DFT results

When the (100) LaRuAsO surface (No. 129) (6.1 Å thin film) is calculated with hybrid DFT (HSE06), the calculated band gap is 0.00 eV.
When the (110) Zn$_2$SeTe surface (No. 122) (6.2 Å thin film) is calculated with DFT (PBEsol), the surface energy per unit area is 0.39 J/m^2.
When Y substituting for In in wolframite InTaO4 (P2/c) (1 in 4) is calculated with DFT (PBEsol), the substitutional energy is -5.30 eV.
When a neutral Mg-on-Cd antisite (site 2 of 2) in Mg2CdZnO4 (Pm) (32-atom cell) is calculated with DFT (r2SCAN), the average outward breathing displacement of the defect's nearest neighbours is -0.175 Å and the maximum change in position of a host atom is 0.206 Å.
We ran HSE12s on a sheet of W2SeTe3 (P21/m) (1 layer) (remark: doubtful) and found that its EA is 3.76 eV.
We ran PET-MAD-S 1.6 (machine-learned potential) on Cd2STe (R3m) and found that its mean atomic volume is 30.0 A^3/atom.
When the (001) surface of CsYbI3 (Pnma) (4.2 Å film) is calculated with HSEsol (remark: 4f levels left out), the E$_{vac}$ − E$_{VBM}$ is 6.40 eV.
We ran DFT (r2SCAN) on the (001) surface of LaSe2 (P21/c) (4.2 Å film) and found that its surface energy per unit area is 0.47 J/m^2.